First-principles data

When TaSi2 (P6222) is measured, the work function is 4.71 eV (298 K). Calculations on a (0001) slab of C40 tantalum disilicide (10.9 Å thick) with MS2 yield a work function of 4.22 eV.